{"formula": "orthorhombic Mg14HfAl", "sg": "Amm2", "xc": "r2SCAN", "reflectance (450 nm) [%]": 79, "reflectance (550 nm) [%]": 79, "reflectance (633 nm) [%]": 80, "reflectance (650 nm) [%]": 80}